Simulation summary

r2SCAN+rVV10 predicts that CF3COOH adsorbed on the bare (110) facet of Mo (molecular adsorbate, areal density 0.89 nm⁻²) has a shortest adsorbate–surface O–Mo distance of 2.15 Å, a shortest adsorbate–surface C–Mo distance of 2.21 Å, a largest adsorption-induced change in C-O bond length of 0.214 Å, a largest change in C-C bond length on adsorption of -0.022 Å and a largest adsorption-induced change in C-F bond length of 0.016 Å.